Q: What does r2SCAN+rVV10 give for CsSn3Se6 (P-31m)?
A: The net moment is 0.00 μB/atom.

Task: estimate the r2SCAN+D4 result for CuRhTe₄ (copper rhodium telluride) (P2/m, #10).
Answer: volume 25.0 Å³/atom

Task: estimate the r2SCAN+rVV10 with independent particles and HSE06's gap result for Rb₂GdScO₄ (rubidium gadolinium scandium oxide) (P2/m, #10) (gap: HSE06, wavelength: 589, thickness: 500).
Answer: spread of the onset of absorption between polarisations 0.14 eV, absorption coefficient at 589 nm 0.00 per μm, limiting solar efficiency of a film 500 nm thick 0.0 %, electronic permittivity by independent particles 3.55 and Abbe number 38.6

Task: estimate the HSE06 hybrid DFT result for CsTh₂P₃ (cesium thorium phosphide) (P3̄m1, #164).
Answer: calculated band gap 1.34 eV